With PBE, we obtain for a (10$\bar{1}$0)-oriented dhcp Al surface (space group P6$_{3}$/mmc) (film thickness 4.9 Å) a surface energy per unit area of 0.80 J m⁻². In experiments on Al (Fm-3m), the mean surface energy is 1.14 J/m² (in ultra high vacuum or helium).
With PBEsol, we obtain for a (010)-oriented YSc$_{2}$InAlN$_{5}$ surface (space group Imm2) (film thickness 9.2 Å) an electron affinity of 3.04 eV.
Calculations on Ga$_{4}$Te$_{3}$S (space group Cm) with r2SCAN+D3(BJ)-ATM yield an E$_{f}$ of -0.49 eV atom⁻¹.
Calculations on Ga$_{4}$Al$_{2}$PN$_{5}$ (space group C2) with PET-OMAD-S+D3(BJ) (machine-learned potential) yield a v$_{L}$ (polycrystal) of 7.482 km s⁻¹, a transverse elastic wave velocity in the polycrystal of 4.116 km s⁻¹ and a Debye temperature Θ$_{D}$ from the average sound velocity of 594.1 K.
Calculations on the (010) surface of TiVSi4 (space group Amm2) (5.2 Å film) with PBE yield an average nearest-neighbor distance ⟨d$_{NN}$⟩ of 2.476 Å, a z$_{max}$ − z$_{min}$ of the slab's atomic positions of 3.838 Å and a min. internuclear distance of 2.406 Å.
With SCAN, we obtain for LaCu$_{2}$Pt$_{3}$ (space group Cmmm) (remark: doubtful: it includes the strain energy of another functional's geometry) a ΔH$_{mix}$ relative to LaCu$_{5}$ (P6/mmm) and LaPt$_{5}$ (P6/mmm) of -140.0 meV per atom.
Calculations on the (11-20) surface of Mg4SeTe3 (space group P3m1) (9.0 Å film) with PBE yield a VBM depth below vacuum of 5.93 eV.
With PBE, we obtain for Sn$_{4}$Si$_{3}$Ge (space group Cm) an E$_{f}$ of 0.13 eV atom⁻¹.
With PET-OMAD-S (machine-learned potential), we obtain for a (11$\bar{2}$0)-oriented CdZnSeTe surface (space group R3m) (film thickness 8.6 Å) a surface energy per unit area of 0.31 J m⁻².
With PBE, we obtain for a (11$\bar{2}$0)-oriented WMo$_{2}$N$_{3}$ surface (space group P$\bar{6}$m2) (film thickness 8.5 Å) (remark: doubtful: it includes the strain energy of another functional's geometry) a surface energy per unit area of 1.81 J m⁻².
Calculations on Zr2SiGe3 (space group Cm) with PW91 yield a density of states within about 0.4 eV of the Fermi energy of 0.278 states/eV per atom and a ΔH$_{mix}$ relative to ZrGe$_{2}$ (Cmcm) and ZrSi$_{2}$ (Cmcm) of 13.84 meV per atom.
With PBE, we obtain for a neutral magnesium antisite on the tin site (6-fold site) in Mg$_{2}$Sn$_{2}$As$_{3}$ (space group R3m) (supercell size: 28 atoms) an average outward displacement of the defect's nearest neighbors of -0.046 Å and a displacement d$_{max}$ of the most displaced host atom of 0.178 Å.